Simulation summary

We ran RPBE on intergranular diffusion of Te along the Σ5 (310)[001] symmetrical tilt boundary in fcc Ag (remark: the same calculation in r2SCAN missed its lab check) and found that its segregation energy from its most stable site in bulk Ag (negative if bound) is -0.47 eV.